1. Hf2PdPt5 (space group Pbam): r²SCAN DOS(EF) (with SOC) 0.06 per eV per atom
2. Au2Ho5Sb (space group I4/mcm): r²SCAN DOS(EF) (with SOC) 0.78 per eV per atom
3. NbRh6Pt2 (space group C2/m): r²SCAN DOS(EF) (with SOC) 1.01 per eV per atom, E_coh (SOC) 5.64 eV atom⁻¹
4. IrLuSn (space group P-62m): r²SCAN DOS(EF) (with SOC) 0.54 per eV per atom